Computed values

We ran r²SCAN+D3(BJ) on C10H6Te2 in P-1 (-1.2% biaxial strain in the (001) plane) and found that its hole mass (harmonic mean over directions) is 1.586 m_e, its energy relative to the unstrained cell is 0.271 meV/atom and its mean in-plane stress, positive in tension is -0.314 GPa.